Calculated properties

With DFT-r2SCAN, we obtain for HfPtSi [F-43m] a me* of 1.06 mₑ.
Calculations on aluminium tantalate (AlTaO₄) [F4̄3m] with PBEsol+U (remark: without LO-TO splitting) yield a highest Γ-point phonon frequency of 1048 cm^-1.
With PET-OMat-S (machine-learned potential), we obtain for Pb₂Cd₂P₃Sb [C2] a mean atomic volume of 30.1 Å³/atom.
Calculations on PdCo₂Ni [P4mm] with DFT-PBEsol yield a minimum optical phonon frequency ω_min at the Γ point (imaginary modes negative) of 130.2 cm^-1.
With DFT-HSE06, we obtain for Zr8Pt2CuNi [I4/mmm] a calculated energy gap of 0.00 eV.
With DFT-HSE06, we obtain for 4H-Ge [P63/mmc] (-1.6% uniaxial strain along [11-20]) a calculated energy gap of 0.56 eV.
Calculations on Al₃BP₃Sb [P3m1] (at 4 GPa) with DFT (LDA) yield a mean atomic volume of 18.8 Å³/atom.
With PET-MAD-S 1.6 (machine-learned potential), we obtain for AlGaBP₃ [P3m1] (at 8 GPa) a mean atomic volume of 16.2 Å³/atom.
With DFT-PBEsol, we obtain for Mg₅CaP₄ [P3̄m1] a bulk elastic modulus of 62 GPa.
With DFT-PBEsol, we obtain for InB₃N₄ [Cm] (+0.5% biaxial strain in the (001) plane) a strain energy of 0.619 meV atom⁻¹ and a ⟨σ∥⟩ (tension positive) of 2.585 GPa.
With DFT-HSE06, we obtain for SnMg₃Te₄ [P4/mmm] a G_VRH of 29.88 GPa, an E_Hill of 74.34 GPa, a second-order elastic constant C11 of 82.60 GPa, a second-order elastic constant C12 of 37.98 GPa, a second-order elastic constant C13 of 22.63 GPa and a second-order elastic constant C33 of 104.5 GPa.
With DFT-PBEsol, we obtain for hafnium digermanide (HfGe₂) [Fddd] a density of states within about 0.2 eV of the Fermi energy of 0.339 states/eV per atom, a direction-averaged Drude plasma frequency of 5.820 eV and a directionally averaged resistivity–mean free path product of 12.48 10⁻¹⁶ Ω m².